Computed values

Sr2HfSnO6 (P4/mmm) was studied in r2SCAN meta-GGA (remark: doubtful: it includes the strain energy of another functional's geometry), where its formation energy equals -3.12 eV/atom.
Zn₂AsBr (R3̄m) was studied in rSCAN (remark: doubtful: it includes the strain energy of another functional's geometry), where its formation energy equals -0.35 eV/atom.
Within PBE+U, VTl₃Ca₂O₆ (Fddd) is found to have a formation energy of -2.08 eV/atom.
Sn₂CoFe (P6/mmm) was studied in DFT (PBEsol), where its formation energy equals -0.13 eV/atom.